Simulation summary

Calculations on tetragonal Zr2GaSb3 (P-4m2) with DFT-PBEsol yield a frequency of the lowest Γ-point optical mode (negative values denote imaginary frequencies) of 86.66 cm⁻¹, a phonon-limited in-plane resistivity ρab at 300 K of 19.80 μΩ·cm, a c-axis electron-phonon resistivity at 300 K of 121.4 μΩ·cm, an e-ph coupling constant of 0.347 and an electron mean free path at 300 K of 8.821 nm.

Calculations on rhombohedral TaNbCo3Cu (R3m) (under biaxial strain of +3% in the (0001) plane) with DFT-HSE06 yield a calculated Eg of 0.0 eV.

Calculations on Au2ZnIn2Se4S (Cm) with PBEsol+D3(BJ) (remark: doubtful: it includes the strain energy of another functional's geometry) yield an E_f of -0.3 eV/atom.

Calculations on rhombohedral Ag2InSnSb2 (R3m) (under uniaxial strain of -1.5% in the [0001] direction) with DFT-r2SCAN yield a mean density of states in a window of roughly ±0.2 eV centred on EF of 0.361 states/eV per atom, an energy relative to the unstrained structure of 0.583 meV atom⁻¹ and a uniaxial normal stress (compression negative) of -0.521 GPa.

Calculations on cubic NbW2Mo (F-43m) with BLYP yield a mean Fermi speed of 6.962 10⁵ m/s.

With BLYP, we obtain for monoclinic SrW2O6 (C2/m) (under biaxial strain of -1.5% in the (001) plane) an energy relative to the unstrained structure of 5.357 meV atom⁻¹ and a mean in-plane stress σ∥ (positive = tensile) of -3.913 GPa.

Calculations on orthorhombic CaO2 (Immm) with DFT-HSE06 yield a calculated lowest direct band-gap energy E_dir of 4.705 eV.

Calculations on trigonal Sr2H2O2ClBr (P3m1) with OFR2 yield a volume per atom of 19 Å³ per atom.

Calculations on monoclinic MgCdZnS3 (Cm) with DFT-r2SCAN yield a volume per atom of 22 Å³ per atom.

With PET-MAD-S 1.6 (machine-learned potential), we obtain for tetragonal FrTl2NbSe4 (I-42m) an E_f of -0.9 eV/atom.

Calculations on hexagonal Sc2Se (P63/mmc) with DFT-PBEsol yield a volume per atom of 22 Å³ per atom.

Calculations on orthorhombic SnGeC2 (Cmmm) with AM05 yield a volume per atom of 15 Å³ per atom.

Calculations on SrCuSn3 (I4mm) with DFT-PBEsol yield an elastic stiffness constant C33 of 89.46 GPa, an elastic stiffness constant C44 of 19.90 GPa, a free-carrier plasma energy averaged over all directions of 5.110 eV, an ab-plane unscreened plasma frequency of 6.019 eV, a Drude plasma frequency for light polarized along c of 2.428 eV and an orientation-averaged ρλ product of 18.73 10⁻¹⁶ Ω m².

With HSE12s, we obtain for monoclinic Sr2Ag3In (Cm) a mean density of states in a window of roughly ±0.4 eV centred on EF of 0.486 states/eV per atom.

With DFT-PBEsol, we obtain for orthorhombic ScZr2N3 (Immm) a mean density of states in a window of roughly ±0.2 eV centred on EF of 0.263 states/eV per atom, a polycrystalline shear modulus in the Voigt-Reuss-Hill approximation of 172.9 GPa, a Young's modulus (Voigt–Reuss–Hill average) of 422.3 GPa, a free-carrier plasma energy averaged over all directions of 7.023 eV, an orientation-averaged ρλ product of 9.354 10⁻¹⁶ Ω m² and a Poisson's ratio from the Hill-averaged bulk and shear moduli of 0.221.

Calculations on tetragonal Rh4Cu (I4/m) with DFT (LDA) yield a volume per atom of 13 Å³ per atom.

Calculations on hexagonal ZrRu6P4 (P-6m2) with rev-vdW-DF2 yield a mean density of states in a window of roughly ±0.4 eV centred on EF of 0.386 states/eV per atom.

Calculations on monoclinic Cd3SSe2 (Cm) with TM yield a volume per atom of 27 Å³ per atom.

With DFT (LDA), we obtain for In2BiP (P-4m2) (remark: doubtful: it includes the strain energy of another functional's geometry) a formation energy referenced to the F-43m phases of InP and InBi of 73.46 meV atom⁻¹.

Calculations on Rb2Zn2OSe2 (C2/m) (+2% uniaxial strain along [100]) with DFT-HSE06 yield a calculated lowest direct band-gap energy E_dir of 2.933 eV.

Calculations on orthorhombic SrCu2O3 (Cmmm) (pressurized to 15 GPa) with DFT-HSE06 yield a calculated Eg of 0.0 eV.

Calculations on tetragonal PtSi (P4/nmm) with HSE12s yield a mean density of states in a window of roughly ±0.2 eV centred on EF of 0.107 states/eV per atom.

Calculations on tetragonal V4Ir6AlIn (I4/mmm) with PET-OMat-S (machine-learned potential) yield a polycrystalline shear modulus in the Voigt-Reuss-Hill approximation of 101.3 GPa, a Young's modulus (Voigt–Reuss–Hill average) of 265.1 GPa, a max. Γ phonon freq. (computed cell) of 296.5 cm⁻¹, a Poisson's ratio from the Hill-averaged bulk and shear moduli of 0.308, a polycrystalline longitudinal sound velocity of 5.055 km/s and a S-wave velocity of the polycrystalline material of 2.662 km/s.

With DFT (LDA), we obtain for rhombohedral SrNiAu2 (R3m) a volume per atom of 21 Å³ per atom.